## MoF₄(ads) on Mo(110)
rev-vdW-DF2 results
minimum Mo-Mo bond length between adsorbate and surface: 2.59 Å
d_min(F–Mo), adsorbate F to surface Mo: 2.19 Å
d(Mo–F) in the adsorbate: 2.01 Å

## adsorbed Mo(NH₃)(CO)₅ on β-phase Mo₂N(001) with a mixed Mo–N termination
rev-vdW-DF2 results
minimum Mo-Mo bond length between adsorbate and surface: 2.88 Å
d_min(C–Mo), adsorbate C to surface Mo: 2.12 Å
d_min(O–Mo), adsorbate O to surface Mo: 2.14 Å
maximum Mo–C bond distance in the adsorbate: 2.31 Å
maximum C–O bond distance in the adsorbate: 1.36 Å
d(Mo–N) in the adsorbate: 2.37 Å